Simulation summary

crystal & space group & case & theory & remark & result \\
\hline
Mn$_2$Ag$_2$AsS$_6$(110) surface & C2/m, no. 12 & 10.1 Å film & HSE06 hybrid DFT & not the ground state; doubtful & work function 5.07 eV \\
CoNiZnGe & F-43m & - & r2SCAN+rVV10 & - & near-Fermi-level density of states (DOS, window half-width ≈ 0.2 eV) 0.257 states/eV per atom; Fermi velocity averaged over the Fermi surface 7.867 10⁵ m/s; spin polarization near the Fermi level 18.60 %; maximum atom-resolved spin moment 1.226 Bohr magnetons \\
LiHTe & Pmc21 & (110) surface, 11.2 Å film & DFT (PBEsol) & - & theoretical E$_g$ 2.22 eV \\
IrGeSe(100) surface & P2$_1$, no. 4 & 11.2 Å film & HSE12s & - & IP 5.13 eV \\